[DFT (r2SCAN)] YMgTl (P-62m), (10-10) slab, top layer Tl, then Y: E_vac − E_F = 3.93 eV
[DFT (r2SCAN)] YPd2GeSi (I4mm), (103) slab, top layer Pd, then Si: E_vac − E_F = 4.16 eV
[DFT (r2SCAN)] Ca2Ni7 (R-3m), (10-11) slab, top layer Ca, then Ni, Ca and Ni: E_vac − E_F = 2.87 eV
[DFT (r2SCAN)] PdAu4In2 (Cmmm), (110) slab, top layer Au, then AuIn: E_vac − E_F = 4.61 eV